DFT results

We ran r2SCAN+rVV10 on R-3 BaSnF6(10-10) on I-43d Sc4C3(100) and found that its work of interfacial separation is 2.93 J/m2, its shortest nearest-neighbour distance across the interface is 1.98 Å and its interface dipole barrier is 1.14 eV.

When the interface between Rh(001) and WO$_2$(111) is calculated with r2SCAN+rVV10 (remark: this method failed its lab check), the work of separation (WoS) is 2.70 J/m2, the work of adhesion (capped at twice the metal surface energy) is 2.70 J/m2 and the θ$_c$ is 97 degrees.

When AlInN$_2$(010) [Pmc2$_1$] [wurtzite (10-10)] with a Sr$_2$Ru$_3$O$_{10}$(100) [C2/m] overlayer is calculated with r2SCAN+rVV10 (remark: this method failed a lab check: work of separation), the work of interfacial separation is 1.81 J/m2.

We ran r2SCAN+rVV10 on Ta$_2$O$_5$(111) [C2/c] with a Sr$_2$Si(100) [Pnma] overlayer and found that its work of interfacial separation is 1.63 J/m2, its shortest nearest-neighbour distance across the interface is 2.36 Å and its interface dipole barrier is -1.73 eV.

We ran r2SCAN+rVV10 on Immm Na2PtO2(001) on Fm-3m PbTe(100) and found that its work of interfacial separation is 0.70 J/m2, its shortest nearest-neighbour distance across the interface is 2.78 Å and its interface dipole barrier is -1.66 eV.

When Ti$_2$N(110) [P4$_2$/mnm] with a V$_3$Sb(111) [Pm$\bar{3}$n] overlayer is calculated with r2SCAN+rVV10, the work of interfacial separation is 4.45 J/m2, the shortest nearest-neighbour distance across the interface is 2.34 Å and the ΔΦ (V$_3$Sb relative to Ti$_2$N) is 0.53 eV.

We ran r2SCAN+rVV10 on Si$_3$N$_4$(0001) [P6$_3$/m] with a SrH$_2$(001) [Pnma] overlayer and found that its work of interfacial separation is 3.06 J/m2, its shortest nearest-neighbour distance across the interface is 1.52 Å and its interface dipole barrier is -2.47 eV.

When PbS(100) [Fm$\bar{3}$m] with an Ag$_2$SO$_4$(001) [Fddd] overlayer is calculated with r2SCAN+rVV10, the work of interfacial separation is 0.65 J/m2, the shortest nearest-neighbour distance across the interface is 2.48 Å and the interface dipole barrier is 1.20 eV.